Calculated properties

At the HSE06 level, Cr3PdN [Pm-3m] (remark: not the ground state; doubtful) shows a N(E) within ~0.4 eV of E_F of 0.607 states/eV per atom.
At the PBEsol level, a neutral Ba vacancy in Al4InAg3Ba2 [P-4m2] (30-atom simulation cell) shows a N(E) within ~0.4 eV of E_F of 0.555 states/eV per atom.
According to PBEsol, MnO [P42/mmc] has a N(E) within ~0.4 eV of E_F of 0.679 states/eV per atom, an electron spin polarization in an energy window around E_F of -39.06 % and a maximum local spin moment of 2.843 μ_B. In the lab, MnO (rock-salt, Fm-3m) shows an ordered moment of 4.7 μB (for Mn).
At the r2SCAN level, a neutral Ca-on-Pd antisite in PdRhCa2 [Fm-3m] (32-atom simulation cell) shows a N(E) within ~0.4 eV of E_F of 0.388 states/eV per atom.
According to HSE06, MgSc3O [Pm-3m] has a N(E) within ~0.4 eV of E_F of 0.457 states/eV per atom.
According to LDA, PtRh2Mg5 [Pbam] has a N(E) within ~0.4 eV of E_F of 0.402 states/eV per atom.
According to r2SCAN+SOC, a neutral Au vacancy (next to 8 Au, 2 Mg and 2 Zr) in MgZrAu6 [C2/m] (32-atom cell) has a N(E) within ~0.4 eV of E_F of 0.374 states/eV per atom.
According to PBEsol, a neutral interstitial H atom in Mo6NbTi [Amm2] (32-atom simulation cell) has a N(E) within ~0.4 eV of E_F of 0.582 states/eV per atom.
According to HSE06, In substituting for Sn in Ca3PtGa3Sn2 [P31m] (1 in 6) has a N(E) within ~0.4 eV of E_F of 0.328 states/eV per atom.
According to PBEsol, Lu substituting for Sc (14-fold site) in Sc4O [C2/c] (1 out of 24) has a N(E) within ~0.4 eV of E_F of 1.352 states/eV per atom.
According to r2SCAN, ScCr2Pd9 [P4/mmm] (remark: not the ground state) has a N(E) within ~0.4 eV of E_F of 1.001 states/eV per atom, an electron spin polarization in an energy window around E_F of 35.67 % and a maximum local spin moment of 3.454 μ_B.
According to OFR2, a neutral H interstitial in Mg3Pd12Ag [P4/mmm] (32-atom cell) has a N(E) within ~0.4 eV of E_F of 0.838 states/eV per atom.
At the r2SCAN level, Hf5Ge3 [P6_3/mcm] shows a N(E) within ~0.4 eV of E_F of 0.458 states/eV per atom.
According to BEEF-vdW, MoVSi2Ge2 [Aem2] has a N(E) within ~0.4 eV of E_F of 0.353 states/eV per atom and a mixing energy relative to VMoGe4 and VMoSi4 in the Cmme structure of 35.92 meV atom⁻¹.
At the HSE06 level, a neutral Rh-on-Ga antisite in GaZn2Rh [P6_3/mmc] (32-atom simulation cell) shows a N(E) within ~0.4 eV of E_F of 0.291 states/eV per atom.
At the HSE06 level, SrAl [Cmcm] shows a N(E) within ~0.4 eV of E_F of 0.600 states/eV per atom.
At the r2SCAN level, Sb substituting for P in Ni4CaAsP2 [P4/mmm] (1 out of 8) shows a N(E) within ~0.4 eV of E_F of 0.554 states/eV per atom.
At the PBEsol level, Ir substituting for Co in Ca2CoCuN2 [Pmmm] (1 in 4) shows a N(E) within ~0.4 eV of E_F of 0.431 states/eV per atom, a net spin magnetic moment per cell of 0.023 μ_B and a maximum local spin moment of 0.961 μ_B.
At the MS0 level, Sb substituting for W in W2C [P-31m] (1 in 18) shows a N(E) within ~0.4 eV of E_F of 0.501 states/eV per atom.
According to HSE06, a neutral Nb vacancy (site 3 of 5) in Nb12Al3Sn [Pmmm] (32-atom cell) has a N(E) within ~0.4 eV of E_F of 0.864 states/eV per atom.
At the r2SCAN+SOC level, Al2Ta5TiC4 [P-3m1] shows a N(E) within ~0.4 eV of E_F of 0.232 states/eV per atom.
According to r2SCAN-L, Rh7W [Fm-3m] has a N(E) within ~0.4 eV of E_F of 1.128 states/eV per atom.
At the SG4 level, Mn substituting for vanadium (site 4 of 5) in AuV12Si3 [Pmmm] (1 out of 24) shows a N(E) within ~0.4 eV of E_F of 1.159 states/eV per atom.
At the PBEsol level, Ni substituting for Co (3-fold site) in CoAg [P-3m1] (6.25% Ni) shows a N(E) within ~0.4 eV of E_F of 0.943 states/eV per atom, an electron spin polarization in an energy window around E_F of -65.55 %, a net spin magnetic moment per cell of 24.92 μ_B and a maximum local spin moment of 1.741 μ_B.
At the HSE06 level, Mn substituting for Ti in Ba2Ti2O5 [P4/mmm] (1 in 8) shows a N(E) within ~0.4 eV of E_F of 0.078 states/eV per atom, an electron spin polarization in an energy window around E_F of -3.62 %, a net spin magnetic moment per cell of 1.001 μ_B and a maximum local spin moment of 4.285 μ_B.
According to r2SCAN+SOC, As substituting for Si in Zr3SiC [Cmcm] (25% As doping) has a N(E) within ~0.4 eV of E_F of 0.518 states/eV per atom.
At the rev-vdW-DF2 level, Pb substituting for Sn in SnPd2Ca [P6_3/mmc] (1 out of 8) shows a N(E) within ~0.4 eV of E_F of 0.510 states/eV per atom.
At the r2SCAN level, C substituting for B (site 6 of 8) in Fe5Co3B8 [Pmm2] (12.5% C) shows a N(E) within ~0.4 eV of E_F of 0.542 states/eV per atom, an electron spin polarization in an energy window around E_F of -17.65 %, a net spin magnetic moment per cell of 5.104 μ_B and a maximum local spin moment of 1.679 μ_B.
According to vdW-DF2, Zn2IrMg [I-4m2] has a N(E) within ~0.4 eV of E_F of 0.416 states/eV per atom.
According to r2SCAN, a neutral interstitial C atom in Ni7Co2Fe2Mn [P-4m2] (48-atom simulation cell) has a N(E) within ~0.4 eV of E_F of 0.532 states/eV per atom, an electron spin polarization in an energy window around E_F of -39.95 %, a net spin magnetic moment per cell of 69.44 μ_B and a maximum local spin moment of 3.582 μ_B.
According to LDA, Co4IrNb [F-43m] has a N(E) within ~0.4 eV of E_F of 1.486 states/eV per atom, an electron spin polarization in an energy window around E_F of -42.84 % and a maximum local spin moment of 1.174 μ_B.
According to PBEsol, S substituting for N (next to 3 Hf and 3 Zr) in TiZr4Hf3N8 [R-3m] (1 out of 16) has a N(E) within ~0.4 eV of E_F of 0.347 states/eV per atom.